Calculated properties

Compound  Method  Remark  Result
film of trigonal MgCl2 (0001) on hexagonal WS2 (0001), fit 2  r²SCAN+rVV10  -  work of separation 0.225 J/m²; shortest distance across 3.42 Å; interface dipole -0.0439 eV
film of cubic LaRu2 (100) on cubic CaS (100)  r²SCAN+rVV10  this method failed a lab check: work of separation  work of separation 1.30 J/m²
R-3c AlF3(10-11) on R-3c CaCO3(0001), fit 2  r²SCAN+rVV10  -  work of separation 2.04 J/m²; shortest distance across 1.95 Å; interface dipole 2.78 eV
film of orthorhombic BaSiO3 (001) on tetragonal AlInP2 (001) [zincblende (100)]  r²SCAN+rVV10  -  work of separation 0.857 J/m²; shortest distance across 2.15 Å; interface dipole -1.87 eV
Pm-3m TiIr3(110) on Fm-3m CdF2(110)  r²SCAN+rVV10  this method failed a lab check: work of separation  work of separation 2.08 J/m²
film of orthorhombic Sr2Si (100) on tetragonal BaAu2O4 (110)  r²SCAN+rVV10  -  work of separation 3.05 J/m²; shortest distance across 2.27 Å; interface dipole -2.61 eV
film of cubic GaP (110) on ilmenite-type CaSnO3 (01-12)  r²SCAN+rVV10  -  work of separation 1.23 J/m²; shortest distance across 1.91 Å; interface dipole 1.76 eV
Cmcm Pd3S(001) on F-43m ZnS(110)  r²SCAN+rVV10  this method failed a lab check: work of separation  work of separation 1.14 J/m²
film of hexagonal Co (0001) on tetragonal PbClF (001), fit 2  r²SCAN+rVV10  this method failed a lab check: work of separation  work of separation 0.568 J/m²
film of trigonal TiSe2 (0001) on hexagonal GaN (10-10)  r²SCAN+rVV10  this method failed a lab check: work of separation  work of separation 0.548 J/m²
P6/mmm LaGa2(0001) on Fm-3m BaF2(111)  r²SCAN+rVV10  this method failed a lab check: work of separation  work of separation 0.743 J/m²
film of cubic CsF (100) on cubic GaN (110)  r²SCAN+rVV10  -  work of separation 0.509 J/m²; shortest distance across 1.87 Å; interface dipole -1.38 eV
2L-LaOI  r²SCAN+rVV10  -  work of separation 0.255 J/m²; shear stiffness 18.4 GPa/nm; gap between the layers' outermost nuclei 3.05 Å
Fm-3m Au(100) on Fm-3m HgF2(100), fit 4  r²SCAN+rVV10  this method failed a lab check: work of separation  work of separation 1.34 J/m²
P3221 SiO2(10-10) on P42/nmc ZrO2(100)  r²SCAN+rVV10  -  work of separation 2.43 J/m²; shortest distance across 1.61 Å; interface dipole 2.10 eV
film of cubic CaSe (100) on orthorhombic BaCu2Se2 (100)  r²SCAN+rVV10  -  work of separation 0.876 J/m²; shortest distance across 2.34 Å; interface dipole -1.10 eV